Q: What does TASK give for interstitial H near the interface of amorphous Hf0.5Zr0.5O2 on amorphous SiO2 (1.3 Å into the amorphous SiO2 from interface 1, bonded to 1 O at charge +1, bonded to 1 Si at charge -1) (remark: one site in one model; a metastable level in HSE06; the H stays a proton, with its electrons on the stack's own atoms; its depth differs with its charge; the same calculation in HSE06 missed its lab check)?
A: The thermodynamic transition level ε(0/-1) relative to the valence band maximum of amorphous Hf$_{0.5}$Zr$_{0.5}$O$_2$ is 1.50 eV.